DFT results

compound  space group  case  theory  remark  result
SrAg₅Al₇  Cm, No. 8  neutral Al vacancy (V_Al) (next to 4 Ag, 9 Al and 1 Sr), 26-atom cell  r2SCAN+D3(BJ)+SOC  -  N(E) within ~0.4 eV of E_F 0.287 states/eV per atom
KH₃Cu₂Se₂O₁₀  C2/m, No. 12  neutral Cu vacancy (V_Cu), 36-atom cell  HSE06  doubtful  theoretical width of the largest electronic gap close to E_F 2.058 eV
Hf₂Ni₂Si₃  P2₁/m, No. 11  As-for-Si substitution (As_Si) (3-fold site), 1 in 12  BEEF-vdW  -  N(E) within ~0.4 eV of E_F 0.424 states/eV per atom
Sn2GeSi3C2  Pmm2  -  PBEsol  -  N(E) within ~0.4 eV of E_F 0.300 states/eV per atom; excess enthalpy over a mechanical mixture of Pmm2 Ge₃Si₃C₂ and Pmm2 Sn₃Si₃C₂ 50.19 meV/atom
TiW₂AlC₂  P6₃/mmc, No. 194  Ga-for-Al substitution (Ga_Al), 1 in 8  r2SCAN  -  substitution energy 0.30 eV
BaLaPd2As2  P-3m1  neutral Pd vacancy, 24-atom cell  r2SCAN  -  mean outward displacement of first-shell atoms from the defect site 0.034 angstrom; largest host-atom relaxation distance 0.045 angstrom
Zn₂Sn₂GeO₈  C2/m, No. 12  -  MACE-MPA-0 (machine-learned potential)  -  mean atomic volume 13.6 Å³/atom
Ag₂Cu₃  P4/mmm, No. 123  (100) slab, 9.7 Å film  HSE06  -  work function 4.16 eV